Calculated properties

Formula  Space group  Case  Theory  Remark  Result
m-HfO2  -  Br incorporated on the O sublattice, in its lowest form at each charge  DFT (r2SCAN)  not checked against measurements  trap level Et − Ev (+/0) 4.40 eV; pressure derivative of the (+1/0) level position above the valence-band maximum 17 meV/GPa; pressure coefficient of EC − ε(+1/0) -11 meV/GPa
cyclic adsorbate cyclo[CCHCHCH(O)CHCH] on a Mo(110) slab  -  -  rev-vdW-DF2  this method missed its lab check  ΔEf (vs. H2O(g), CH4(g), H2(g)) 4.66 eV
bare CoSi2(111) slab whose topmost trilayer is Si–Co–Si  -  C atom (bonded to 2 O and C, and to Si of the surface) of intact adsorbed CF3COOH, coverage 0.91 per nm²  PBEsol ΔSCF on r2SCAN+rVV10 geometries  its lab check passed, but had no case like this; at best metastable, as a reacted form is lower  C 1s core-level binding energy (CLBE, Fermi-level reference, aligned to one measured peak) 287.26 eV
W(110) (clean surface)  -  reaction Ru(EtCp)2 → C14H17Ru* + H* (by C-H scission; Ru(EtCp)2 = bis(ethylcyclopentadienyl)ruthenium) at a full inhibitor layer of ethanol (bound by EtOH → C2H5O* + ½ H2; 6.7 per nm²), 1.48 nm² cell, gas at 10 Pa  transition-state theory on optB88-vdW//r2SCAN+rVV10  not checked against measurements; an unconfirmed saddle; with estimated vibrations  Arrhenius activation energy Ea with the adsorbed state as initial state, T = 250 °C 2.00 eV; lg(k/s⁻¹) for the reaction starting from the adsorbed state, 250 °C -6.6; log10 of the reverse rate constant in s⁻¹ at 250 °C 9.8; decadic logarithm of the reaction probability per incident molecule at 250 °C -18.0
gas-phase ligand exchange Ir(acac)(cod) + Si2H6 → IrH(cod) + CH3C(O)CHC(CH3)OSiH2SiH3  -  acac: acetylacetonate, cod: 1,5-cyclooctadiene  ωB97M-V//ωB97X-D3(BJ)  not checked against measurements  reaction enthalpy ΔHr (298 K) 159.5 kJ/mol; reaction Gibbs free energy (T = 100 °C, p = 1 bar) 143.5 kJ/mol; reaction Gibbs free energy (T = 200 °C, p = 1 bar) 139.0 kJ/mol; reaction Gibbs free energy (T = 300 °C, p = 1 bar) 134.5 kJ/mol; reaction Gibbs free energy (T = 400 °C, p = 1 bar) 130.0 kJ/mol
CH3OH* dissociation to CH3O* + H* on CH2CHCH2/Rh(111) with 3.0 CH2CHCH2 species/nm²  -  1.01 nm² cell  rev-vdW-DF2  this method missed its lab check on clean surfaces' barriers; any barrier to entering the layer is left out  apparent activation barrier, referenced to the gas-phase reactant 0.16 eV
hydroxylated α-cristobalite SiO2(101) (single silanols, 4.9 OH/nm²)  -  band of the bend of CH bonded to two C and Hf (mixed with the rock of CH3 bonded to N; the 2nd highest in wavenumber of 5 such; 2 modes per cell) at the reacting site before the step O-Hf(C5H5)(NMe2)2* → O-HfH(C5H5)(NMe2)* + MeN=CH2 (earlier: HfCp(NMe2)3 binds at O-H and loses NMe2 as HNMe2), 1.6 nm² cell  DFT (PBEsol)  such values missed their lab check in r2SCAN+rVV10  intensity-weighted mean harmonic frequency 1056 cm-1
bare alpha-Al2O3 (0001)  -  C atom (bonded to H and 2 C) of intact adsorbed acetylacetone (enol), coverage 0.73 per nm²  r2SCAN on r2SCAN+rVV10 geometries  at best metastable, as a reacted form is lower; less sure, as electrons probably drifted into a level that the hole pulls down  Bader charge on core-ionised C, counting the hole's positive charge -1.24 e; Bader electron gain ΔN of the adsorbate in response to core ionization (overestimates the transferred charge) 0.21
Hf3Te2  I4/mmm  r2SCAN structure  hybrid DFT (HSE06)  without dispersion, so weakly bound layers or chains may lie too far apart  ρ₀λ product along a (constant mean free path approximation) 19.6 ×10⁻¹⁶ Ω m²; ρλ along the c axis at constant λ 259 ×10⁻¹⁶ Ω m²; resistivity × mean free path (constant MFP, based on direction-averaged conductivity) 28.4 ×10⁻¹⁶ Ω m²
amorphous In-Ga mixed oxide with a molar In-to-Ga ratio of 1:5  -  H atom (neighbours Ga at 1.72 Å (which has 4 O), Ga at 1.87 Å (4 O); nearest O at 2.62 and 2.62 Å) at an O vacancy holding one H (charge +1; as H on metal; the missing O was bonded to 3 Ga; nearest metals Ga at 1.9 Å, Ga at 2.1 Å, Ga at 2.3 Å, In at 3.0 Å and Ga at 3.4 Å)  DFT (r2SCAN)  such values missed their lab check, which had only other elements; a learned potential made the glass  C_Q(²H) 0.061 MHz; electric-field-gradient (EFG) asymmetry η 0.19
amorphous In-Zn oxide (In:Zn = 1:1)  -  O atom (neighbours Zn at 1.95 Å (which has 4 O), Zn at 1.96 Å (5 O), In at 2.14 Å (4 O), In at 2.62 Å (6 O); 2.73 Å from the defect) at interstitial H (charge -1; as H on metal; nearest metals In at 1.8 Å, Zn at 2.3 Å, Zn at 2.6 Å, Zn at 2.7 Å and In at 3.2 Å)  DFT (r2SCAN)  such values missed their lab check; a learned potential made the glass; usually not the lowest form at this charge  nuclear quadrupole coupling constant C_Q of ¹⁷O -1.40 MHz; electric-field-gradient (EFG) asymmetry η 0.49
surface reaction CCHCHCHCCC_ads → CCHCHCHC_ads + C2_ads at the Al/Ni-terminated (110) surface of NiAl  -  -  optB88-vdW//rev-vdW-DF2  not checked against measurements  reaction energy with each species adsorbed separately -0.17 eV
amorphous In-Ga mixed oxide with a molar In-to-Ga ratio of 2:1  -  In atom (with a share of the trapped electrons; neighbours O at 2.17, 2.18 and 2.19 Å; nearest metal In at 2.90 Å; 3.46 Å from the defect) at interstitial H (charge -1; as a hydroxyl; nearest metals Ga at 2.4 Å, In at 2.6 Å, In at 2.6 Å, Ga at 2.8 Å and In at 2.9 Å)  LAK ΔSCF on r2SCAN geometries  not checked against measurements; a learned potential made the glass; metals trap two of the electrons, and in HSE06 such forms are almost never as stable as charge +1; without the cell's charged background, about 0.2 eV higher per unit of positive charge  core-electron binding energy shift ΔCEBE of In 3d from the In mean in the defect-free film -0.17 eV
bare ruthenium (0001) substrate  -  band of the in-plane vibration of H bonded to three Ru (the lower in wavenumber of 2 such; one mode per cell) at the reacting site after the step N2H4 → NHNH2* + H* (N2H4 dissociates at a bond to H), 1.0 nm² cell  r2SCAN+rVV10  such values missed their lab check in r2SCAN+rVV10; the product may have lower forms  harmonic frequency 783 cm-1; harmonic wavenumber ν̃ of the deuterated analogue (D instead of H) 554 cm-1
InAs  -  C incorporated on the In sublattice, charge +1, no free-carrier scattering, 1e20 defects/cm³  r2SCAN + T-matrix and Boltzmann transport  this method missed its lab check on dopants that give free carriers; the defect's scattering is probably a little low; the host's gap nearly or wholly closes in this functional  suppression of the phonon thermal conductivity at 300 K 39 %; defect-induced thermal resistivity at 300 K 27 m K/kW
gas-phase dissociative attachment (e + Os(OH) → OH + Os⁻)  -  -  PBE0-D3(BJ)//ωB97X-D3(BJ)  not checked against measurements  thermochemical onset at 0 K 2.69 eV
Cu native-oxide surrogate, Cu2O(100) with 5.6 bridging OH per square nanometer  -  reaction [C4H9S]* + HfCl4 → Cl* + [C4H9S]HfCl3 at a full inhibitor layer of butanethiol (bound by BuSH + OH* → C4H9S* + H2O; 5.6 per nm²), less one molecule per cell,, 1.43 nm² cell, gas at 10 Pa  transition-state theory on optB88-vdW//r2SCAN+rVV10  not checked against measurements; from a constrained structure, not a true saddle; the true top may be higher; with estimated vibrations  log10 of the net turnover frequency in s⁻¹ at 150 °C, neglecting competing reactions -21.2; log10 of the net turnover frequency in s⁻¹ at 250 °C, neglecting competing reactions -17.2; log10 of the net turnover frequency in s⁻¹ at 350 °C, neglecting competing reactions -14.5
reaction 22 Mo(s) + MoO2(acac)2(g) → 10 Mo2C(s) + 3 MoO2(s) + 7 H2(g)  -  acac: acetylacetonate  optB88-vdW//rev-vdW-DF2  this method missed its lab check, putting depositions too far uphill  electronic reaction energy ΔEr -9.86 eV; Gibbs free energy change at 200 °C for gaseous reactants and products each at 1 bar -14.22 eV; Gibbs free energy change at 300 °C for gaseous reactants and products each at 1 bar -14.74 eV; Gibbs free energy change at 400 °C for gaseous reactants and products each at 1 bar -15.29 eV
gaseous ZnH(OMe)  -  name: hydrido(methoxo)zinc  binary-encounter-Bethe (BEB) theory on Hartree-Fock orbitals with an ωB97M-V threshold  not checked against measurements  total ionisation cross section σ_ion for 70 eV electrons 7.59 Å²; total ionisation cross section σ_ion for 100 eV electrons 7.64 Å²; total ionisation cross section σ_ion for 200 eV electrons 6.53 Å²; total ionisation cross section σ_ion for 500 eV electrons 4.21 Å²; total ionisation cross section σ_ion for 1000 eV electrons 2.69 Å²
Ru2Si  Pnma, No. 62  random distribution of Si on the Ru sublattice, 6.2 per 100 lattice sites, or 9% of the Ru sites, atoms at rest, averaged over directions  r2SCAN + Kubo-Greenwood on PBEsol geometries  not checked against measurements  residual electrical resistivity 189 μΩ cm; ρ_res/c (c = defect concentration) 30 μΩ cm per % of sites
ZnTe  F-43m, No. 216  substitutional Mn solute on the Zn site at a coherent (111) twin boundary, a rotation twin, charge 0  DFT (r2SCAN)  -  Q_Bader(Mn), site nearest the fault plane 0.97 e; nearest-neighbour distance of Mn at the site closest to the fault plane 2.714 Å; net atomic charge of Mn from Bader analysis, far from the fault 0.97 e; shortest interatomic distance to Mn at a site far from the fault 2.711 Å; defect relaxation volume away from the fault, in the bulk-like region 6.1 Å³
GaN(0001) with 3/4 ML OH and 1/4 ML H2O on the top-layer Ga atoms  -  reaction O-H* + SiMe3(NMe2) → O-SiMe3* + HNMe2 (SiMe3(NMe2) = (dimethylamino)trimethylsilane), 1.05 nm² cell  rev-vdW-DF2//r2SCAN+rVV10  r2SCAN+rVV10 missed its lab check on barriers; the polar slab has an unscreened field; the saddle may be that of another motion; the slab has a lower form  transition-state energy relative to the adsorbed state 1.36 eV; TS energy relative to separated reactants 0.78 eV
substitutional O on the Si site 0.6 Å below the Ni-terminated δ-Ni2Si(100) surface  -  axes b < a < c  rev-vdW-DF2  this method missed its lab check on pure metals  impurity segregation energy, E(this site) − E(same site type 3.5 Å deep) -1.74 eV
amorphous Ga-Zn mixed oxide with a molar Ga-to-Zn ratio of 1:5  -  O atom (bonded to 1 Ga and 2 Zn; 3.28 Å from the defect) at an O vacancy holding one H (charge +1; as H on metal; the missing O was bonded to 4 Zn; nearest metals Zn at 1.8 Å, Zn at 1.9 Å, Zn at 1.9 Å, Zn at 2.7 Å and Ga at 3.8 Å)  HSE06 on r2SCAN geometries  such values missed their lab check; a learned potential made the glass  nuclear quadrupole coupling constant C_Q of ¹⁷O 4.46 MHz